Calculated properties

cubic MnCo<sub>2</sub>Ge [Fm-3m, #225], j: 0.2, double counting: fixed, bands: r2scan, kelvin: 600 | r²SCAN+DMFT at 600 K with J = 0.2 eV and a fixed double counting, paramagnetic, with an assumed rate for phonons | paramagnet's resistivity at 600 K by DMFT: 75 μΩ cm
monoclinic Mn<sub>4</sub>BiHoCa<sub>2</sub>O<sub>12</sub> [Pm, #6], double counting: fixed, bands: pbesol, kelvin: 600 | PBEsol+DMFT at 600 K with a fixed double counting, paramagnetic, with an assumed rate for phonons | paramagnet's resistivity at 600 K by DMFT: 494 μΩ cm | paramagnet's Seebeck coefficient at 600 K by DMFT: -15.8 μV/K
tetragonal Fe<sub>4</sub>Si [I4/m, #87] | r²SCAN+DMFT at 600 K with a fixed double counting, paramagnetic, with an assumed rate for phonons | paramagnet's resistivity at 600 K by DMFT: 87 μΩ cm
6H-Ru<sub>2</sub>InBa<sub>3</sub>O<sub>9</sub>, j: 0.1, double counting: following, bands: r2scan, kelvin: 600 | r²SCAN+DMFT at 600 K with J = 0.1 eV, paramagnetic, with an assumed rate for phonons | paramagnet's resistivity at 600 K by DMFT: 894 μΩ cm
trigonal FeMnGe [P-3m1, #164] | r²SCAN+DMFT at 600 K with a fixed double counting, paramagnetic, with an assumed rate for phonons | paramagnet's resistivity at 600 K by DMFT: 174 μΩ cm | paramagnet's Seebeck coefficient at 600 K by DMFT: -8 μV/K
cubic Zn<sub>2</sub>PtMn [Fm-3m, #225], double counting: following, bands: r2scan, kelvin: 600 | r²SCAN+DMFT at 600 K, paramagnetic, with an assumed rate for phonons | paramagnet's resistivity at 600 K by DMFT: 94 μΩ cm | paramagnet's Seebeck coefficient at 600 K by DMFT: 11 μV/K
Sr2MnRuO6 [I4/m], double counting: fixed, bands: pbesol, kelvin: 600 | PBEsol+DMFT at 600 K with a fixed double counting, paramagnetic, with an assumed rate for phonons | paramagnet's resistivity at 600 K by DMFT: 430 μΩ cm | paramagnet's Seebeck coefficient at 600 K by DMFT: -19 μV/K
rhombohedral Ga<sub>2</sub>Fe<sub>5</sub>Si [R-3m, #166], j: 0.3, double counting: fixed, bands: r2scan, kelvin: 600 | r²SCAN+DMFT at 600 K with J = 0.3 eV and a fixed double counting, paramagnetic, with an assumed rate for phonons (remark: with mostly assumed scattering) | paramagnet's resistivity at 600 K by DMFT: 212 μΩ cm
cubic perovskite SrCrO3 [Pm-3m], j: 0.2, double counting: following, bands: r2scan, kelvin: 600 | r²SCAN+DMFT at 600 K with J = 0.2 eV, paramagnetic, with an assumed rate for phonons (remark: with mostly assumed scattering) | paramagnet's resistivity at 600 K by DMFT: 71 μΩ cm
tetragonal GaCoMn [P4/mmm, #123], double counting: fixed, bands: r2scan, kelvin: 600 | r²SCAN+DMFT at 600 K with a fixed double counting, paramagnetic, with an assumed rate for phonons | paramagnet's resistivity at 600 K by DMFT: 196 μΩ cm | paramagnet's Seebeck coefficient at 600 K by DMFT: 1 μV/K
inverse Heusler CoFe<sub>2</sub>Si, j: 0.5, double counting: fixed, bands: r2scan, kelvin: 600 | r²SCAN+DMFT at 600 K with J = 0.5 eV and a fixed double counting, paramagnetic, with an assumed rate for phonons | paramagnet's resistivity at 600 K by DMFT: 121 μΩ cm
Fe3Co3Si2 [R3m], j: 0.4, double counting: fixed, bands: r2scan, kelvin: 600 | r²SCAN+DMFT at 600 K with J = 0.4 eV and a fixed double counting, paramagnetic, with an assumed rate for phonons | paramagnet's resistivity at 600 K by DMFT: 108 μΩ cm
hexagonal Mn<sub>6</sub>ScGe<sub>6</sub> [P6/mmm, #191], j: 0.55, double counting: fixed, bands: r2scan, kelvin: 600 | r²SCAN+DMFT at 600 K with J = 0.55 eV and a fixed double counting, paramagnetic, with an assumed rate for phonons | paramagnet's resistivity at 600 K by DMFT: 107 μΩ cm
Fe13Pt3 [Pm-3m], j: 0.95, double counting: fixed, bands: r2scan, kelvin: 600 | r²SCAN+DMFT at 600 K with J = 0.95 eV and a fixed double counting, paramagnetic, with an assumed rate for phonons | paramagnet's resistivity at 600 K by DMFT: 89 μΩ cm | paramagnet's Seebeck coefficient at 600 K by DMFT: 1 μV/K
12R-Ru<sub>3</sub>ZrBa<sub>4</sub>O<sub>12</sub>, double counting: fixed, bands: r2scan, kelvin: 600 | r²SCAN+DMFT at 600 K with a fixed double counting, paramagnetic, with an assumed rate for phonons | paramagnet's resistivity at 600 K by DMFT: 1066 μΩ cm | paramagnet's Seebeck coefficient at 600 K by DMFT: 14.1 μV/K
L10 GaMn [P4/mmm, #123] | r²SCAN+DMFT at 600 K with a fixed double counting, paramagnetic, with an assumed rate for phonons | paramagnet's resistivity at 600 K by DMFT: 179 μΩ cm | paramagnet's Seebeck coefficient at 600 K by DMFT: 1 μV/K
hexagonal Fe<sub>12</sub>Nd<sub>2</sub>P<sub>7</sub> [P-6, #174], j: 1.3, double counting: fixed, bands: r2scan, kelvin: 600 | r²SCAN+DMFT at 600 K with J = 1.3 eV and a fixed double counting, paramagnetic, with an assumed rate for phonons | paramagnet's resistivity at 600 K by DMFT: 207 μΩ cm | paramagnet's Seebeck coefficient at 600 K by DMFT: 8 μV/K
cubic Bi<sub>2</sub>Ru<sub>2</sub>O<sub>7</sub> (bismuth ruthenate) [Fd-3m, #227], double counting: fixed, bands: r2scan, kelvin: 600 | r²SCAN+DMFT at 600 K with a fixed double counting, paramagnetic, with an assumed rate for phonons | paramagnet's resistivity at 600 K by DMFT: 172 μΩ cm
Pt2MnSi [Cmcm] | r²SCAN+DMFT at 600 K with a fixed double counting, paramagnetic, with an assumed rate for phonons | paramagnet's resistivity at 600 K by DMFT: 147 μΩ cm | paramagnet's Seebeck coefficient at 600 K by DMFT: 11 μV/K